amorphous SiO2 with 4.1 OH/nm², reaction O-H* + SiH2(NEt2)2 → O-SiH(NEt2)2* + H2 (SiH2(NEt2)2 = bis(diethylamino)silane), 1.45 nm² surface unit cell, gas-phase pressure of 10 Pa; transition-state theory on HSE06-D3(BJ)//r²SCAN+rVV10 (remark: r2SCAN+rVV10 missed its lab check on sticking probabilities; one patch of a glass that a learned potential made; the adsorbed and transition states count from slightly different forms of the surface; the slab has a lower form; with estimated vibrations); log10 of the rate constant from the adsorbed state in s⁻¹ at 250 °C: -2.2
monoclinic InGaZnO4 [P2/m, No. 10], indium-on-zinc antisite defect, Ga and Zn ordered in rows, charge +1, atom: O with 4 In at 2.06 to 2.19 Å, 2.1 Å from the defect; r2SCAN; O Bader charge q (ground state): -1.28 e; shift in the QTAIM atomic charge of O from its value in the defect-free crystal: 0.00 e
baddeleyite-type HfO2, silicon–nitrogen defect pair (Si_Hf–N_i), charge -1, at a 4-fold site of O, C1 symmetry, atom: the defect's Si, with 3 O and 1 N as neighbours; r2SCAN; highest local vibrational mode (LVM) frequency with only this atom allowed to move: 639 cm⁻¹; middle principal Einstein frequency of the atom with the rest of the lattice held fixed: 613 cm⁻¹; single-atom vibrational frequency in the softest direction with all other atoms frozen: 504 cm⁻¹